DFT results

compound & symmetry & system & functional & remark & V/N [A^3/atom] \\
\hline
tetragonal NiCu$_2$ & I4/mmm, #139 & - & r²SCAN & - & 11.0 \\
zinc blende SiGe & - & - & vdW-DF-cx & - & 21.9 \\
tetragonal AgLa$_2$Y & P4mm, #99 & - & GGA-PBEsol & - & 28.8 \\
tetragonal CoGa$_2$ & P4/mmm, #123 & -2% biaxial strain in the (110) plane & r²SCAN & - & 14.3 \\
orthorhombic AgNi$_2$Au$_2$Sn & Imm2, #44 & - & GGA-PBEsol & - & 16.1 \\
cubic Pt$_2$AgSn & Fm-3m, #225 & - & r²SCAN & - & 16.9 \\
cubic Hf$_4$O & Pm-3m, #221 & - & r²SCAN & doubtful & 18.1 \\
tetragonal Sc$_2$TiPtN & P4/mmm, #123 & - & GGA-PBEsol & - & 15.1 \\
SrAgZnSi2 & I-4m2 & - & OFR2 & - & 19.1 \\
monoclinic HfTiGe$_2$ & P2/m, #10 & - & PET-OMat-S (machine-learned potential) & - & 17.6 \\
orthorhombic LaEuPd$_6$Au$_4$ & Immm, #71 & - & HISS & - & 19.7 \\
orthorhombic Nb$_3$Cu & Cmmm, #65 & - & r²SCAN & - & 16.5 \\
tetragonal GaAl$_3$P$_2$Sb$_2$ & P-4m2, #115 & +2% uniaxial strain along [001] & MS-B86bl & - & 25.1 \\
KGeSb & P63mc & - & GGA-PBEsol & - & 31.3 \\
trigonal Pt$_2$Al$_3$ & P-3m1, #164 & - & MACE-MPA-0 (machine-learned potential) & - & 16.2 \\
hexagonal MgHf$_2$C & P6$_3$/mmc, #194 & - & PET-MAD-S 1.6 (machine-learned potential) & - & 18.0 \\